Calculated properties

- ScPd2Ag (P4/mmm, #123): r²SCAN avg. Im ε_inter for λ from 800 to 2500 nm 27
- Sr2Au3P (Pmm2, #25): r²SCAN avg. Im ε_inter for λ from 800 to 2500 nm 11
- Ta5CrRu4 (P4/mmm, #123): r²SCAN avg. Im ε_inter for λ from 800 to 2500 nm 43
- Y2RuSnSi (C2/m, #12): r²SCAN avg. Im ε_inter for λ from 800 to 2500 nm 24
- Tc2H (P-3m1, #164): r²SCAN avg. Im ε_inter for λ from 800 to 2500 nm 27
- BaIr2GaSi (P4/nmm, #129): r²SCAN avg. Im ε_inter for λ from 800 to 2500 nm 32
- Pd7AgSe2 (I4/mmm): r²SCAN avg. Im ε_inter for λ from 800 to 2500 nm 44
- SrAgInSn2 (I-4m2, #119): r²SCAN avg. Im ε_inter for λ from 800 to 2500 nm 28
- VFe6Sn (P4/mmm, #123): r²SCAN avg. Im ε_inter for λ from 800 to 2500 nm 41
- Pd15Zn4Sb (P4/mmm): r²SCAN avg. Im ε_inter for λ from 800 to 2500 nm 51
- CaRh6SiAs3 (P-6m2, #187): r²SCAN avg. Im ε_inter for λ from 800 to 2500 nm 29
- Ti3Ni4Zn (R-3m): r²SCAN avg. Im ε_inter for λ from 800 to 2500 nm 28
- V5Zn (Cmmm, #65): r²SCAN avg. Im ε_inter for λ from 800 to 2500 nm 45
- Y2ScCu4Ge2Si2 (Immm, #71): r²SCAN avg. Im ε_inter for λ from 800 to 2500 nm 19
- BaPd6Au6 (Immm, #71): r²SCAN avg. Im ε_inter for λ from 800 to 2500 nm 36
- TiRh2Cu (Pmmn, #59): r²SCAN avg. Im ε_inter for λ from 800 to 2500 nm 41
- TiAgAl2 (P4/mmm, #123): r²SCAN avg. Im ε_inter for λ from 800 to 2500 nm 26
- Y6Ge2TeSe3 (C2/m, #12): r2SCAN+rVV10 avg. Im ε_inter for λ from 800 to 2500 nm 7.3
- Rh2PtAl (Cmmm): r²SCAN avg. Im ε_inter for λ from 800 to 2500 nm 44
- La2Rh5Ga2Sn (P4/mbm, #127): r²SCAN avg. Im ε_inter for λ from 800 to 2500 nm 31
- VMo5B4 (P4/m, #83): r²SCAN avg. Im ε_inter for λ from 800 to 2500 nm 53
- AgSn3Se4 (Cmmm, #65): r2SCAN+rVV10 avg. Im ε_inter for λ from 800 to 2500 nm 13
- SrIr4P3 (P4/mmm, #123): r²SCAN avg. Im ε_inter for λ from 800 to 2500 nm 16
- Mn2P (P4/nmm, #129): r²SCAN avg. Im ε_inter for λ from 800 to 2500 nm 23